First-principles data

Within hybrid DFT (HSE06), In on Hf's site next to Zr on Hf's site in monoclinic HfO2 in P21/c (charge 0, spin 1/2, about C1 symmetry, nucleus: Hf with 7 O at 2.05 to 2.24 Å, 2.11 Å from the atom with the most spin) (remark: the isotropic part lacks core polarization) is found to have a ¹⁷⁷Hf principal hyperfine coupling constant (smallest in magnitude) of -15.0 MHz, a hafnium-177 hyperfine interaction tensor eigenvalue with the middle absolute value of -15.5 MHz and a ¹⁷⁷Hf HFC principal value A$_{ii}$ (greatest in magnitude) of -17.2 MHz.